Simulation summary

[rev-vdW-DF2] bond scission of adsorbed CH3NCCH2 that gives CH3N* and CH2C* on the Al-terminated (10-11) surface of Ni2Al3 (remark: the barrier may be far too high, as the path may not begin at the reactant's lowest pose): C-N distance in the transition state (breaking bond) = 2.27 Å, magnitude of the transition state's imaginary frequency (rigid slab) = 92 cm-1, net Bader charge on the adsorbate in the transition state = -3.13 e, zero-point correction to the forward barrier = -0.10 eV